Computed values

tetragonal BaMg2Si2 (space group I4/mmm), point defect Al_Mg, sublattice concentration 1/10 / OFR2 / density of states within about 0.4 eV of the Fermi level: 0.322 states/eV per atom
monoclinic CaPt2AuO6 (space group C2/m), point defect Cl_O (3-fold site), sublattice concentration 1/18 / HSE06 hybrid DFT (remark: doubtful: the average over energy may be far from the value at the Fermi level itself, and can even change the other way) / density of states within about 0.4 eV of the Fermi level: 0.116 states/eV per atom
hexagonal BaPt4Al6 (space group P-6m2), neutral point defect V_Al (11-fold site), 33-site supercell / MS1 / density of states within about 0.4 eV of the Fermi level: 0.381 states/eV per atom
tetragonal Ti2Co3Al (space group P4/mmm), neutral point defect V_Co (next to 4 Al and 4 Ti), 24-site supercell / r2SCAN meta-GGA / density of states within about 0.4 eV of the Fermi level: 0.510 states/eV per atom / spin polarisation near the Fermi level: 43.10 % / net spin moment of the cell: 7.559 μB / largest spin moment on one atom: 1.372 μB
Sr5In3 (space group Fmmm), La substituting for Sr (8-fold site), 1 in 20 / r²SCAN+SOC / density of states within about 0.4 eV of the Fermi level: 0.972 states/eV per atom
TiIrAl3 (space group Pm-3m), neutral B interstitial, 30-atom cell / r2SCAN meta-GGA / density of states within about 0.4 eV of the Fermi level: 0.545 states/eV per atom / spin polarisation near the Fermi level: 51.84 % / net spin moment of the cell: 9.005 μB / largest spin moment on one atom: 1.045 μB
L10 FePt, point defect Cu_Fe, sublattice concentration 1/16 / DFT (PBEsol) / density of states within about 0.4 eV of the Fermi level: 0.787 states/eV per atom / spin polarisation near the Fermi level: -33.05 % / net spin moment of the cell: 49.47 μB / largest spin moment on one atom: 2.993 μB
tetragonal La3Ga4Cl (space group I4/mcm), point defect Se_Cl, sublattice concentration 1/4 / HSE06 hybrid DFT / density of states within about 0.4 eV of the Fermi level: 0.259 states/eV per atom
orthorhombic Co2NiCuAl4 (space group Pmm2), point defect Ru_Co (site 1 of 2), sublattice concentration 1/8 / HSE06 hybrid DFT / density of states within about 0.4 eV of the Fermi level: 0.211 states/eV per atom
monoclinic Nb5Al (space group C2/m), point defect Sn_Al, sublattice concentration 1/4 / mBEEF / density of states within about 0.4 eV of the Fermi level: 0.880 states/eV per atom
tetragonal V4W5 (space group I4/mmm), neutral point defect W_V, 27-site supercell / HISS / density of states within about 0.4 eV of the Fermi level: 0.608 states/eV per atom
tetragonal Ge6Si3C (space group I-4m2), point defect Sn_C, sublattice concentration 1/5 / r2SCAN meta-GGA / density of states within about 0.4 eV of the Fermi level: 0.039 states/eV per atom
Ge7Si5C2 (space group R3m) / v2-sregTM / density of states within about 0.4 eV of the Fermi level: 0.093 states/eV per atom
LaCuZnGa2 (space group I-4m2) / DFT (PBEsol) / density of states within about 0.4 eV of the Fermi level: 0.439 states/eV per atom
hexagonal Ni6InSn (space group P-6m2), neutral point defect V_Ni (site 2 of 2), 24-site supercell / HSE06 hybrid DFT / density of states within about 0.4 eV of the Fermi level: 0.525 states/eV per atom
VSe5, point defect Ti_V in a sheet, sublattice concentration 1/6 / r2SCAN meta-GGA (remark: doubtful) / density of states within about 0.4 eV of the Fermi level: 0.200 states/eV per atom
ZrIr7 (space group Fm-3m) / mBEEF / density of states within about 0.4 eV of the Fermi level: 0.721 states/eV per atom
tetragonal Rh2NiInC (space group P4/mmm), neutral point defect V_Ni, 30-site supercell / WC / density of states within about 0.4 eV of the Fermi level: 0.516 states/eV per atom
Ti4RuNi3Si4 (space group Pm), Bi substituting for Si (site 4 of 4), 1 in 8 / DFT (PBEsol) / density of states within about 0.4 eV of the Fermi level: 0.671 states/eV per atom
Sc4PtCu2Ga (space group R-3m), Y substituting for Sc (14-fold site), 1 in 16 / r2SCAN meta-GGA / density of states within about 0.4 eV of the Fermi level: 0.609 states/eV per atom
tetragonal MoPt6Pd (space group P4/mmm), neutral point defect Pd_Mo, 32-site supercell / DFT (PBEsol) / density of states within about 0.4 eV of the Fermi level: 1.065 states/eV per atom
cubic La3CdO4 (space group Pm-3m), point defect P_O (next to 6 La), x_P = 25% / DFT (PBEsol) / density of states within about 0.4 eV of the Fermi level: 0.353 states/eV per atom
rhombohedral Sn2AsTe (space group R3m), point defect P_As, sublattice concentration 1/7 / HSE06 hybrid DFT / density of states within about 0.4 eV of the Fermi level: 0.387 states/eV per atom
monoclinic ordered W0.5Mo4.5Ge3 (space group C2), neutral point defect N_i, 32-site supercell / BEEF-vdW / density of states within about 0.4 eV of the Fermi level: 0.716 states/eV per atom